Simulation summary

β-phase Ga₂O₃ (C2/m) at a doping level of 3.2×10²¹ cm⁻³ (Ge substituting for 8.33% of the Ga atoms), periodic array of neutral dopants, site beside 4 O, at the undoped r2SCAN lattice, site symmetry m, no spin-orbit coupling by r²SCAN (remark: the same calculation in HSE06 missed its lab check; another form is close in energy, and other methods may prefer it) => calculated Eg(charged) − Eg(neutral) for the undoped host with as many extra electrons in jellium -0.043 eV, optical bandgap increase of the undoped host with as many excess electrons in a homogeneous neutralizing background 1.880 eV, m*_opt (undoped host + jellium, same electron concentration) 0.591 mₑ, unscreened free-carrier plasma energy of the undoped crystal with as many electrons and a uniform neutralising background 2.72 eV